Calculated properties

DFT-r2SCAN predicts that RuW3 [Immm, No. 71] has a formation enthalpy of 0.16 eV atom⁻¹.
PET-OMat-S (machine-learned potential) predicts that As2Te5 [Fdd2, No. 43] has a formation enthalpy of 0.07 eV atom⁻¹.
DFT (LDA) gives Al3As2Sb [P63mc] a formation enthalpy of -0.35 eV atom⁻¹.
N12 gives BrClI2Rb2 [Cm, No. 8] (1 + 1 superlattice) (remark: doubtful: it includes the strain energy of another functional's geometry) a formation enthalpy of -1.21 eV atom⁻¹.
RPA@r²SCAN predicts that TiRuNiAl [F-43m] has a formation enthalpy of -0.66 eV atom⁻¹.
PET-OMAD-S (machine-learned potential) predicts that Hf3ZrZn2In2 [I4mm] has a formation enthalpy of -0.26 eV atom⁻¹.
DFT-r2SCAN predicts that NbTi3C4 [Cmmm] has a formation enthalpy of -0.99 eV atom⁻¹.
MACE-MPA-0 (machine-learned potential) gives Pb4S2SeTe [Cm] (remark: doubtful: it relaxed to a cell whose proportions differ from the given one's by over 8%) a formation enthalpy of -0.43 eV atom⁻¹.
rev-vdW-DF2 gives IrCu2Al [P2/m] (remark: doubtful: it includes the strain energy of another functional's geometry) a formation enthalpy of -0.28 eV atom⁻¹.
DFT-r2SCAN predicts that Cd3MgOTe3 [Pm, No. 6] has a formation enthalpy of -0.74 eV atom⁻¹.
r²SCAN+D3(BJ)-ATM predicts that BaInO6I [P312] has a formation enthalpy of -1.60 eV atom⁻¹.
optB88-vdW predicts that I6Li2Te [P-31m, No. 162] has a formation enthalpy of -1.10 eV atom⁻¹.
MS-PBEl predicts that N5Nb2Ta2V [P3m1, No. 156] has a formation enthalpy of -1.04 eV atom⁻¹.
rVV10 gives Sn2PtSe6 [P-31m] a formation enthalpy of -0.35 eV atom⁻¹.
DFT-HSE06 predicts that F8InNi2 [C2/m, No. 12] (remark: not the ground state; doubtful: it includes the strain energy of another functional's geometry) has a formation enthalpy of -2.21 eV atom⁻¹.
DFT-r2SCAN gives CdMgP4Sn2 [I-4, No. 82] a formation enthalpy of -0.30 eV atom⁻¹.
WC predicts that Na2Te5 [C2/m, No. 12] (remark: doubtful: it includes the strain energy of another functional's geometry) has a formation enthalpy of -0.36 eV atom⁻¹.
DFT-r2SCAN gives Tl2NbIO6 [R3m] a formation enthalpy of -1.35 eV atom⁻¹.
DFT (LDA) gives Te2TlY [R3m, No. 160] a formation enthalpy of -1.05 eV atom⁻¹.
MS-PBEl gives HfSe2 [Pbca] a formation enthalpy of -1.15 eV atom⁻¹.
DFT-r2SCAN gives GaIn3NSb3 [Pm, No. 6] a formation enthalpy of 0.04 eV atom⁻¹.
r²SCAN+rVV10 gives OsOI2 [Immm] (remark: doubtful: it includes the strain energy of another functional's geometry) a formation enthalpy of -0.55 eV atom⁻¹.
DFT-PBEsol predicts that Cu6Ti2W [P6/mmm, No. 191] has a formation enthalpy of -0.02 eV atom⁻¹.
DFT-PBEsol predicts that AuCl6Cu [R-3, No. 148] has a formation enthalpy of -0.30 eV atom⁻¹.
DFT-PBEsol predicts that MgPt3Ti2 [P4/mmm, No. 123] has a formation enthalpy of -0.90 eV atom⁻¹.
DFT-r2SCAN predicts that CuRh [R-3m, No. 166] has a formation enthalpy of 0.07 eV atom⁻¹.
DFT-PBEsol predicts that Al2H2Sr [P-3m1, No. 164] has a formation enthalpy of -0.33 eV atom⁻¹.
DFT-r2SCAN predicts that Ta4HfNb3C4 [P1] has a formation enthalpy of -0.69 eV atom⁻¹.
WC gives SnF3 [Fm-3m] a formation enthalpy of -2.40 eV atom⁻¹.
DFT-HSE06 predicts that Be4HgSTe4 [R3m, No. 160] has a formation enthalpy of -0.43 eV atom⁻¹.
rev-vdW-DF2 gives Hf2Mo [P-3m1, No. 164] (remark: doubtful: it includes the strain energy of another functional's geometry) a formation enthalpy of 0.01 eV atom⁻¹.
DFT-PBEsol predicts that ordered Hf0.5Ti0.5C [Pmmn, No. 59] has a formation enthalpy of -0.92 eV atom⁻¹.